Calculated properties

| formula | symmetry | system | functional | remark | result |
|---|---|---|---|---|---|
| Nb₆SrO₁₆ | Cm | - | HSE06 hybrid DFT | - | calculated smallest direct gap 4.35 eV |
| NH₆Mg₃AlSi₃O₁₂ | P2₁ | - | r2SCAN+U, scaled to measurement | - | r²SCAN+U emission energy E_em of Mn²⁺ 1.70 eV |
| In₇Pd₁₆Zr₆ | Fm3̄m | (110) slab | r2SCAN meta-GGA | - | surface energy γ 1.24 J/m2 |
| MgAg₂GeO₄ | C2/m | - | r2SCAN meta-GGA | - | cell volume per atom 11.9 Å³ per atom |
| WLiCsS₄ | I4̄ | - | HSE06+D3 | - | calculated bandgap energy 2.80 eV |
| Ag₅YTe₄ | P2/c | - | r2SCAN meta-GGA | - | ion-clamped dielectric constant (r²SCAN) 11.65 |
| Sn₃PbO₈ | C2/c | - | r2SCAN+rVV10 | - | density 7.85 g cm⁻³; energy relative to the most stable decomposition products 13 meV atom⁻¹; cohesive energy of the solid 4.73 eV atom⁻¹ |
| Mo₄Dy₂LiKO₁₆ | C2/c | - | r2SCAN+rVV10 | 4f levels left out | calculated bandgap energy 3.54 eV |
| IrLa₃O₆ | R3̄ | - | HSE06 hybrid DFT | - | cell volume per atom 15.4 Å³ per atom |
| ZrCuSi | Pnma | - | r2SCAN meta-GGA | - | density 6.56 g cm⁻³; energy relative to the most stable decomposition products -33 meV atom⁻¹; cohesive energy of the solid 5.46 eV atom⁻¹; total DOS at the Fermi energy 0.39 per eV per atom |
| BeCs₂SiTe₄ | C2 | - | r2SCAN meta-GGA | - | B_0 12 GPa |
| Zr₃Sr₄O₁₀ | Pbca | - | r2SCAN meta-GGA | - | cell volume per atom 14.5 Å³ per atom |
| K₄CsSbTe | P4/mmm | - | HSE06+D3 | - | enthalpy of formation -0.80 eV atom⁻¹ |
| 4H-silicon carbide | P6₃mc | B_C defect | r2SCAN+rVV10, against HSE06's band edges | - | acceptor ionization energy 0.86 eV; deepest defect level measured from the nearest band edge 0.86 eV; E_peak of the acceptor emission 2.07 eV; classical capture barrier height in the configuration coordinate diagram 4.86 eV |
| LiSbN2 | I41/amd | - | r2SCAN+rVV10 | - | calculated bandgap energy 1.23 eV |
| V2W2O11 | Pbam | - | a learned potential, on slabs that it relaxed and DFT didn't | - | Wulff-averaged surface energy from slabs optimized by a machine learning interatomic potential without DFT relaxation 0.46 J/m2; surface area share of the dominant form in the equilibrium morphology (slabs relaxed by ML potential, not DFT) 44 %; flatness of the Wulff polyhedron based on surface slabs relaxed only with a machine-learned force field 1.36; Wulff shape elongation (MLIP-relaxed slabs, no DFT relaxation) 1.26; sphericity of the equilibrium crystal shape from slabs relaxed with a machine-learning potential rather than DFT 0.89 |
| IrPd2TlAl2 | P4/nmm | - | r2SCAN meta-GGA | - | cell volume per atom 17.3 Å³ per atom |
| Sc₂AuAgO₄ | Pbcm | - | r2SCAN+rVV10 | - | B_0 146 GPa |
| Yb2ScTaO6 | P21/c | - | r2SCANh | - | calculated bandgap energy 1.07 eV |
| BeZn₂CdTe₄ | P4̄2m | - | G₀W₀@r2SCAN (with r2SCAN's spin-orbit coupling added) | - | calculated E_g^dir (G0W0+SOC) 2.45 eV; lowest direct bandgap relative to the fundamental bandgap (one-shot GW with spin-orbit interaction) 0.00 eV |
| BiCsTeS | P2₁/c | - | r2SCAN+rVV10 | - | shear modulus G 13 GPa; Young's modulus 33 GPa |
| Ni₂ZrTm₂ | Pnnm | - | r2SCAN meta-GGA | - | cell volume per atom 20.3 Å³ per atom |
| AgSbS | Pnma | - | r2SCAN+rVV10 | - | density 5.45 g cm⁻³; energy relative to the most stable decomposition products 72 meV atom⁻¹; cohesive energy of the solid 3.12 eV atom⁻¹ |
| AlIn₃Cs₄Si₂P₈ | P222 | - | r2SCAN+rVV10 | - | B_0 26 GPa |